Within RPBE//rev-vdW-DF2, the CH<sub>2</sub>* + O* → CH* + OH* step on the (110) surface of Mo is found to have an energy barrier measured from the isolated adsorbed reactants of 1.16 eV. Within RPBE//rev-vdW-DF2, the reaction CH3C(C)CHC(CH3)CH2O* + O* → CH3C(C)CHC(CH3)CHO* + OH* on Ru(10-11) is found to have an energy barrier measured from the isolated adsorbed reactants of 1.44 eV. Within RPBE//rev-vdW-DF2, the reaction Ir(MeCp)(cod)* + O* → Ir(MeCp)* + cyclo[CH(O)CH2CH2CHCHCH2CH2CH]* on Ir(211) (cod: 1,5-cyclooctadiene) (remark: a much lower path may exist) is found to have an energy barrier measured from the isolated adsorbed reactants of 2.69 eV. Within rev-vdW-DF2, the reaction Me-amd* + O* → CH3NC(CH3)NCH2* + OH* on Rh(111) (Me-amd: N,N'-dimethylacetamidinate) (remark: this method missed its lab check) is found to have an energy barrier measured from the isolated adsorbed reactants of 1.15 eV.